r2SCAN gives AlB2-type TaB2 (shear strain of +3.38% between the [11-20] and [1-100] directions) a theoretical band gap of 0.00 eV. As measured, unstrained TaB2 (P6/mmm) has a band gap of 0 eV (metallic, no gap). LDA+U predicts that SnZnS2 in R-3m has a theoretical band gap of 0.63 eV. GW (G0W0 from PBE) gives c-BN a theoretical band gap of 6.03 eV. As measured, BN (F-43m) has a band gap of 6.0 eV (cubic). PBEsol gives HfZrTi2S8 (hafnium zirconium titanium sulfide) in C222, No. 21 a theoretical band gap of 0.00 eV. GW (G0W0 from PBE) gives tetragonal ZrO2 a theoretical band gap of 5.54 eV. Measurements on it find a band gap of 5.8 eV (tetragonal). PBE gives Ba2FeTaO6 (barium iron tantalum oxide) in Fm-3m, No. 225 a theoretical band gap of 0.26 eV. PBEsol0 gives Mg2HfSiO6 in R3 a theoretical band gap of 7.25 eV. PBE+D3(BJ) gives InGaAs2 in P-4m2 (on the lattice of InGaP2) a theoretical band gap of 0.52 eV. Measurements on Ga0.5In0.5As (alloy, F-43m) find a band gap of 0.72 eV (polycrystal, 300 K, direct, n = 5e16 to 2.5e18 cm-3, photoconductivity). PBE gives a sheet of WHfTe4 (+1% biaxial strain in its plane) a theoretical band gap of 0.00 eV. SCAN gives ordered Ge0.5Si0.5O2 in Cmmm, No. 65 a theoretical band gap of 3.72 eV. LDA predicts that Rb2PtGe2 (rubidium platinum germanide) in P-3m1, No. 164 has a theoretical band gap of 0.00 eV. HSE06 gives In3AlP3As in P3m1, No. 156 a theoretical band gap of 1.41 eV. PBE predicts that Ga5AlAs6 (gallium aluminum arsenide) in C222, No. 21 (+2% (001) biaxial strain) (remark: doubtful: the gap is so narrow that the bands may be crossed or inverted) has a theoretical band gap of 0.12 eV. HSE06@PBE predicts that Mg3ZnO4 in Pm-3m (+2.4% uniaxial strain along [111], other dimensions held) has a theoretical band gap of 4.03 eV. PW91 predicts that MnZnS2 (manganese zinc sulfide) in Cm, No. 8 (-1.5% (010) biaxial strain) has a theoretical band gap of 1.28 eV. PBEsol+D3 predicts that Rb2SiF6 in Fm-3m has a theoretical band gap of 7.51 eV. r2SCAN predicts that ordered AlAs0.75P0.25 in P-43m, No. 215 has a theoretical band gap of 1.69 eV. HSE06@PBE gives GaAl2Sb2As in Imm2, No. 44 (biaxially strained by +1.5% in the (001) plane, cell otherwise fixed) a theoretical band gap of 1.07 eV. SCAN predicts that MgSe (magnesium selenide) in P63mc, No. 186 (shear strain of +2.4% between the [11-20] and [1-100] directions) has a theoretical band gap of 3.14 eV. In the lab, unstrained MgSe (zinc blende, F-43m) shows a band gap of 4.05 eV (300 K). revTPSS gives NbWO4 (niobium tungsten oxide) in Cmmm, No. 65 a theoretical band gap of 0.00 eV. PBE0 predicts that Ga4TeSeS2 in P3m1 has a theoretical band gap of 1.84 eV. GFN1-xTB (tight binding) gives ordered Sn0.1Si0.4Ge0.5 in I-4, No. 82 a theoretical band gap of 0.43 eV. LAK gives NbTi3Si4 (niobium titanium silicide) in Pm, No. 6 a theoretical band gap of 0.00 eV. LDA gives Ti7NiSi8 (titanium nickel silicide) in Pm, No. 6 (-2.4% (001) biaxial strain) a theoretical band gap of 0.00 eV.